OFR2 gives ZrTaSi [P-62m, #189] (on the lattice of ZrMoSi) an electronic density of states near the Fermi level (within about 0.2 eV) of 0.976 states/eV per atom.
MS-B86bl predicts that Nb2Co [I4/mcm, #140] has an electronic density of states near the Fermi level (within about 0.2 eV) of 0.886 states/eV per atom.
WC gives ZrV3 [Fm-3m, #225] (on the lattice of TiV3) an electronic density of states near the Fermi level (within about 0.2 eV) of 1.623 states/eV per atom and an average electron speed at the Fermi level of 3.596 10⁵ m/s.
optB88-vdW gives MnFeNi [Imm2, #44] (remark: doubtful: the run may have ended in a false, metastable or unconverged electronic or spin state) an electronic density of states near the Fermi level (within about 0.2 eV) of 1.540 states/eV per atom, an average electron speed at the Fermi level of 2.123 10⁵ m/s, a spin polarization near the Fermi level of 0.21 % and a maximum atom-resolved spin moment of 0.246 μ_B.
OFR2 predicts that Ba2SrNa [Cmmm, #65] has an electronic density of states near the Fermi level (within about 0.2 eV) of 1.356 states/eV per atom and an average electron speed at the Fermi level of 2.425 10⁵ m/s.
LDA predicts that Cu (+1.5% biaxial strain in the (110) plane, other dimensions held) has an electronic density of states near the Fermi level (within about 0.2 eV) of 0.291 states/eV per atom, an average electron speed at the Fermi level of 11.12 10⁵ m/s, a Drude ħω_p (rms average over x, y and z) of 9.195 eV, an orientationally averaged ρλ figure of merit of 6.502 10⁻¹⁶ Ω m², a ΔE vs. the undeformed cell of 5.805 meV atom⁻¹ and an average in-plane normal stress (+ tensile, − compressive) of 5.810 GPa. When unstrained Cu (Fm-3m) is measured, the plasma energy is 9.3 eV (bulk, Drude parameter).
r²SCAN-L gives YRh2NiB [P4/mmm] (-2% uniaxial strain along [100]) an electronic density of states near the Fermi level (within about 0.2 eV) of 0.075 states/eV per atom, a ΔE vs. the undeformed cell of 5.055 meV atom⁻¹ and a stress along the uniaxial loading direction (positive for tension) of -5.804 GPa.
LDA predicts that CoNiZnSn [F-43m, #216] has an electronic density of states near the Fermi level (within about 0.2 eV) of 0.841 states/eV per atom, an average electron speed at the Fermi level of 3.627 10⁵ m/s and a maximum atom-resolved spin moment of 0.001 μ_B.
HSE06 gives RuRh2Pt [I4/mmm] an electronic density of states near the Fermi level (within about 0.2 eV) of 0.834 states/eV per atom and an average electron speed at the Fermi level of 5.867 10⁵ m/s.
r²SCAN+SOC predicts that HfPtPdCu [I-4m2, #119] (+2.4% biaxial strain in the (001) plane) has an electronic density of states near the Fermi level (within about 0.2 eV) of 0.371 states/eV per atom, an average electron speed at the Fermi level of 5.567 10⁵ m/s and an average in-plane normal stress (+ tensile, − compressive) of 4.680 GPa.
LDA+U+SOC predicts that Dy2Ni2Te [P-6m2] has an electronic density of states near the Fermi level (within about 0.2 eV) of 1.164 states/eV per atom, a maximum atom-resolved spin moment of 4.892 μ_B and a largest magnitude of the atomic orbital moment μL of 1.175 μ_B.
PBEsol predicts that Hg4LaCd [P4/mmm] (on the lattice of Mg4LaCd) has an electronic density of states near the Fermi level (within about 0.2 eV) of 0.481 states/eV per atom.